{"formula": "Rh(acac)(CO)2 adsorbed on Rh(111) precovered with 10.2 Si per nm²", "case": "1.57 nm² cell, acac: acetylacetonate", "xc": "RPBE//rev-vdW-DF2", "remark": "the same calculation in rev-vdW-DF2 missed its lab check on clean surfaces", "chemisorption or physisorption energy (negative if bound) [eV]": -1.59}
{"formula": "ScGe (scandium monogermanide)", "sg": "Cmcm", "xc": "HSE06", "remark": "not checked against measurements", "ρλ along the a axis at constant λ [×10⁻¹⁶ Ω m²]": 52.8, "ρλ along the b axis at constant λ [×10⁻¹⁶ Ω m²]": 29.4, "ρ₀λ product along c (constant mean free path approximation) [×10⁻¹⁶ Ω m²]": 7.38, "(ρ₀λ)_avg, average over transport directions, constant mean free path [×10⁻¹⁶ Ω m²]": 15.9}
{"formula": "unsupported (-101) nanosheet comprising 8 cationic layers of m-Hf0.5Zr0.5O2 (P21/c)", "case": "alternating Hf and Zr planes, 3 HF adsorbed per 35 Å² cell on each surface", "xc": "LDA on r2SCAN+rVV10 geometries", "remark": "not checked against measurements; sensitive to the arrangement of H", "magnitude of the vacuum-level step across the film [eV]": 0.00}
{"formula": "the reaction SiH3OC(CH3)(CHC(CH3)(O))* → acac* + SiH3* on Ir(111)", "case": "acac: acetylacetonate", "xc": "r2SCAN+rVV10//rev-vdW-DF2", "remark": "not checked against measurements; a lower, chelated state may have been missed", "ΔE_rxn (species adsorbed separately) [eV]": -0.57}
{"formula": "formation of Zn(OH)(OOH)(H2O)2 and Sn(OH)4 from H2O2 and Zn(OH)(OSn(OH)3)(H2O)2 in aqueous solution", "case": "undissociated species, c = 1 mol/L, pure H2O as implicit solvent only", "xc": "LC-ωPBE-D3(BJ)/SMD//B3LYP-D4", "remark": "checked against only a few measurements", "reaction free energy at 25 °C [kJ mol⁻¹]": 4.1}
{"formula": "bare non-crystalline InGaZnO4", "case": "O atom (in CHO2; bonded to C, and to Zn of the surface) of reacted HCOOH (split into CHO2 (on In and Zn) and H (on O)), adsorbed at a surface density of 0.86 × 10¹⁴ per cm²", "xc": "PBEsol ΔSCF on r2SCAN+rVV10 geometries", "remark": "its lab check passed, but had no case like this; one small patch, and a learned potential made the glass; other products may be lower", "O 1s binding energy (referenced to the vacuum level of the adsorbate-free surface, calibrated to one measured line) [eV]": 538.22, "ΔBE(O 1s) vs. the substrate peak [eV]": 2.13}
{"formula": "monoclinic gallia", "case": "Au atom occupying a Ga lattice site (Au_Ga), octahedrally coordinated Ga site, q = +2, defect density 1e20 cm⁻³, without phonon-carrier scattering", "xc": "PBEsol (partly with r2SCAN force constants) + T-matrix and Boltzmann transport", "remark": "the same calculation in r2SCAN missed its lab check on dopants that give free carriers; the defect's scattering is probably a little low", "average inverse relaxation time for phonon-defect scattering at 1.5 THz [ns⁻¹]": 3.7, "average inverse relaxation time for phonon-defect scattering at 2 THz [ns⁻¹]": 16, "average inverse relaxation time for phonon-defect scattering at 3 THz [ns⁻¹]": 53, "average inverse relaxation time for phonon-defect scattering at 4 THz [ns⁻¹]": 58, "average inverse relaxation time for phonon-defect scattering at 6 THz [ns⁻¹]": 84}
{"formula": "the third transition state in the aqueous cleavage of the Si-O bond of SiF3-OSi(OH)3 (a cluster model of SiO2) by water (helped by ethylenediamine)", "case": "3 further explicit waters, etchant at 1 mol/L, associative path; at this point: Si-O forms and H transfer", "xc": "B3LYP-D4/C-PCM", "r(Si–O_leaving) [Å]": 1.705, "imaginary-mode frequency ν_i (magnitude) [cm⁻¹]": 71, "r(Si–O, forming) [Å]": 2.893, "angle between the incoming and leaving groups at the reaction center [degrees]": 73}
{"formula": "Zn in place of one Si atom 2.1 Å below the Ru/Si-terminated CsCl-type RuSi(110) surface", "xc": "RPBE on rescaled rev-vdW-DF2 geometries", "remark": "the same calculation in rev-vdW-DF2 missed its lab check on pure metals", "substitution energy of Zn for Si relative to bulk Zn and bulk Si [eV]": 1.07, "E_seg (vs. equivalent site 4.2 Å deep, negative when this site is preferred) [eV]": 0.27}
{"formula": "Mo-for-Ta substitution in amorphous Cu50Ta50", "case": "averaged over sites", "xc": "r2SCAN", "remark": "not checked against measurements; a learned potential made the glass; only 2 sites gave a value", "substitution energy with bulk Mo and bulk Ta as reference states [eV]": 0.08}
{"formula": "the intermediate in the aqueous oxidation of the Si-Ge bond of Si(OSiH3)2(GeH3)-GeH3 (a cluster model of SiGe under its native oxide) by H2O2", "case": "3 further explicit waters, etchant at 1 mol/L, multistep oxidation; at this point: adduct", "xc": "ωB97M-V/SMD//B3LYP-D4", "Si-Ge Wiberg bond order (bond to the leaving group)": 0.88, "q_IAO(central Si) [e]": 1.14, "IAO-derived partial atomic charge on the Ge being displaced [e]": 0.15}
{"formula": "Si (silicon)", "sg": "Fd-3m", "case": "(100) equi-biaxial tensile straining with free Poisson relaxation perpendicular to the plane", "xc": "PBEsol", "in-plane Cauchy stress (σ_1 + σ_2)/2 under 12% biaxial strain [GPa]": 12.6, "in-plane Cauchy stress (σ_1 + σ_2)/2 under 14% biaxial strain [GPa]": 13.1, "in-plane Cauchy stress (σ_1 + σ_2)/2 under 14.5% biaxial strain [GPa]": 13.1, "in-plane Cauchy stress (σ_1 + σ_2)/2 under 15% biaxial strain [GPa]": 13.0, "in-plane Cauchy stress (σ_1 + σ_2)/2 under 15.5% biaxial strain [GPa]": 12.9, "in-plane Cauchy stress (σ_1 + σ_2)/2 under 16% biaxial strain [GPa]": 12.4}
{"formula": "the gas-phase reaction V(NtBu)(OEt)3 → V(NtBu)(OEt)2 + OEt", "xc": "a collision-limit estimate on CCSD(T)//PBE0-D3(BJ)", "remark": "not checked against measurements", "common logarithm of an upper bound on the high-pressure-limit rate constant in s⁻¹ at 200 °C": -19.5, "common logarithm of an upper bound on the high-pressure-limit rate constant in s⁻¹ at 300 °C": -12.3, "common logarithm of an upper bound on the high-pressure-limit rate constant in s⁻¹ at 400 °C": -7.2}
{"formula": "neutral K atom interacting with a neutral Ta atom in vacuum", "case": "lowest-lying state found, unrestricted orbitals", "xc": "scalar-relativistic r2SCAN", "number of unpaired electrons (n_α − n_β) at r = 0.7 Å": 2, "number of unpaired electrons (n_α − n_β) at r = 0.8 Å": 2, "number of unpaired electrons (n_α − n_β) at r = 0.9 Å": 2, "number of unpaired electrons (n_α − n_β) at r = 1 Å": 0.00, "number of unpaired electrons (n_α − n_β) at r = 1.1 Å": 0.00, "number of unpaired electrons (n_α − n_β) at r = 1.2 Å": 4}
{"formula": "MgO", "sg": "Fm-3m", "case": "V on Mg's site, neutral, 3 unpaired electrons", "xc": "r2SCAN", "shortest V–O distance around V (×6) [Å]": 2.14, "stretching force constant between vanadium and each of its 6 nearest oxygen atoms [eV/Å²]": 4.9}
{"formula": "w-AlN:Sb with Sb at 16.7% of cation sites", "case": "fully relaxed, single Al40Sb8N48 SQS", "xc": "PBEsol", "remark": "the gap is narrow, which makes responses unsure", "ε_⊥^S (static, E ⊥ c)": 16.76, "κ_33 (static, fixed strain)": 21.01}
{"formula": "t-HfO2 (P42/nmc)", "case": "epitaxially strained to the (011) plane of the polar phase at +2% biaxial strain, in its own lowest-energy orientation", "xc": "r2SCAN", "remark": "not checked against measurements; the tetragonal cell is distorted, and is tetragonal only on average", "mean high-frequency relative permittivity": 4.66}
{"formula": "ZnO (zinc(II) oxide)", "case": "N in an interstitial position (N_i), charge +1, spin 1, about Cs symmetry, nucleus: Zn with 4 O at 1.91 to 2.11 Å, 2.81 Å from the atom with the most spin", "xc": "HSE06", "⁶⁷Zn quadrupolar coupling constant C_Q [MHz]": 44.9, "EFG asymmetry parameter η": 0.12, "N↑ − N↓ in the atom's Voronoi cell [electrons]": 0.011, "PAW-sphere s spin population of the atom [electrons]": 0.001, "spin-up minus spin-down p occupation in the atom's PAW sphere [electrons]": 0.005, "integrated d spin density inside the atomic PAW sphere [electrons]": 0.006}
{"formula": "non-crystalline In–Ga–Zn oxide with [In]:[Ga]:[Zn] = 3:2:1", "case": "O atom (bonded to 3 In and 1 Ga; 3.80 Å from the defect) at interstitial H (charge -1; as a hydroxyl; nearest metals Ga at 2.3 Å, Zn at 2.5 Å, Ga at 2.6 Å, In at 2.8 Å and In at 2.8 Å)", "xc": "LAK on r2SCAN geometries", "remark": "such values missed their lab check; a learned potential made the glass; metals trap two of the electrons, and in HSE06 such forms are almost never as stable as charge +1; includes a lasting rearrangement of the glass", "¹⁷O NMR quadrupolar coupling parameter C_Q [MHz]": 2.08}
{"formula": "(0001) face of ruthenium with 25% of its hcp hollows filled by oxygen in a 2×2 superstructure", "case": "N atom (in C6H18HfN3; bonded to 2 C and Hf, and to Ru of the surface) of the adsorbed product of the step Hf(NMe2)4 → Hf(NMe2)3* + NMe2*, adsorbed at a surface density of 0.99 × 10¹⁴ per cm²", "xc": "RPBE ΔSCF on r2SCAN+rVV10 geometries", "remark": "not checked against measurements; the product may have lower forms", "binding-energy shift ΔE_B of the N 1s level from that of N bound to 2 C and Hf in gaseous Hf[N(CH3)2]4 after addition of the adsorbate-free surface's work function φ [eV]": 0.37}
{"formula": "pristine TiN(100) against an amorphous SiO2 surface carrying 4.1 OH groups per nm²", "case": "initial uptake of tricarbonyl(trimethylenemethane)ruthenium after the inhibitor trichloro(propyl)silane (100 Pa; a full layer wherever it stays), partial pressure of the precursor: 10 Pa", "xc": "transition-state theory on rev-vdW-DF2//r2SCAN+rVV10 (no better than guessing on published processes)", "remark": "this method missed its lab check on sticking probabilities; first steps on ideal surfaces, not a film's selectivity; one patch of a glass that a learned potential made; the reference surface relaxed to a lower form; the slab has a lower form; this approach missed its lab check on selectivity; uptake on TiN(100) is rough", "decimal log of the ratio of uptake rates on TiN(100) and on SiO2 at 150 °C": -5.7}
{"formula": "amorphous Si3N4 surface with 4.3 NH2 and 4.3 NH groups per nm²", "case": "Zr atom (bonded to 4 Cl, and to 2 N of the surface) of intact adsorbed ZrCl4, adsorbed at a surface density of 0.86 × 10¹⁴ per cm²", "xc": "r2SCAN ΔSCF on r2SCAN+rVV10 geometries", "remark": "not checked against measurements; one small patch, and a learned potential made the glass; the surface is metastable, as it has a lower form; less sure for a transition metal in a compound", "initial-state part of BE(Zr 3d5/2) − BE(3d5/2 of Zr bonded to 4 Cl in ZrCl4 gas) [eV]": -1.70}
{"formula": "NiAl (nickel monoaluminide)", "sg": "Pm-3m", "case": "anti-site disordering, chemical long-range order 0.75 on a scale from 0 for random to 1 for ordered", "xc": "r2SCAN on PBEsol geometries", "electronic density of states at the Fermi energy, N(E_F) [states/(eV atom)]": 0.40, "excess energy per atom over the defect-free crystal [eV/atom]": 0.140}
{"formula": "HCOOH* → COOH* + H* on Mo(110) precovered with 5.3 Br/nm²", "case": "1.12 nm² surface supercell", "xc": "optB88-vdW//rev-vdW-DF2", "remark": "the same calculation in rev-vdW-DF2 missed its lab check on clean surfaces' barriers; the barrier may be too high, as the path starts above the reactants' lowest state; the layer rearranges into a higher form than its reference, and a lower one may exist; any barrier to entering the layer is left out", "transition-state energy referenced to the vapor-phase reactant [eV]": -0.60}